We ran PBEsol on HSE06 geometries on a defect pair of a missing N atom and a H interstitial (V_N–H_i) in beta-Si3N4 (charge -1, spin 1/2, on the N site with 3 Si at a mean 1.74 Å, about C1 symmetry, nucleus: N with 3 Si at 1.71 to 1.77 Å, 3.91 Å from the atom with the most spin) (remark: this charge is never the stable one) and found that its isotropic hyperfine parameter A_iso of ¹⁴N is 24.1 MHz, its ¹⁴N dipolar HFCC A_dip (A∥ = A_iso + 2A_dip) is 1.93 MHz, its ¹⁴N quadrupole coupling constant e²qQ/h is -2.31 MHz and its ∫(ρ↑ − ρ↓) dV over the atom's Voronoi cell is 0.044 electrons.